Computed values

At the ωB97X-D3(BJ) level, gaseous SbCl2(NiPr2) (name: dichloro(diisopropylamido)antimony) shows a Hirshfeld charge on Sb of 0.46 e, a Hirshfeld partial charge on each chlorine atom of -0.20 e and a net Hirshfeld charge on the diisopropylamido (NiPr₂) ligand of -0.06 e.

According to ωB97X-D3(BJ), gaseous SbCl3(SMe2)⁺ (doublet, in loosely held pieces, cation of: trichloro(dimethyl sulfide)antimony) has a Hirshfeld charge on Sb of 0.60 e, a least positive Hirshfeld partial charge among the chlorine atoms of -0.13 e, a maximum Hirshfeld partial charge among the Cl atoms of -0.12 e, a Sb Hirshfeld spin population of 0.01, a lowest integrated spin density on a single Cl atom (Hirshfeld partitioning) of 0.00 and a highest Cl Hirshfeld spin population of 0.12.